tetragonal Ca3Hf3Si2C2 (P-4m2) was studied in PET-MAD-S 1.6 (machine-learned potential), where its GH equals 68.36 GPa, its Young's modulus (Voigt–Reuss–Hill average) equals 166.1 GPa, its stiffness matrix element C11 equals 205.8 GPa, its stiffness matrix element C12 equals 44.52 GPa, its stiffness matrix element C13 equals 40.53 GPa and its stiffness matrix element C33 equals 211.6 GPa.